Simulation summary

Q: What does GGA-PBEsol give for MgCd2Se2Te (space group Imm2, No. 44)?
A: The volume is 30 Å³/atom.

Task: estimate the GGA-PBEsol result for Lu2RuNi3 (space group R-3m, No. 166) (-3.6% biaxial strain in the (10-10) plane).
Answer: volume 14 Å³/atom

Task: estimate the GGA-PBEsol result for Cs2NaCdF6 (space group Fm-3m) (+2.4% biaxial strain in the (001) plane).
Answer: volume 18 Å³/atom

Q: What does MACE-MPA-0 (machine-learned potential) give for TiAlCo4 (space group F-43m, No. 216)?
A: The volume is 12 Å³/atom.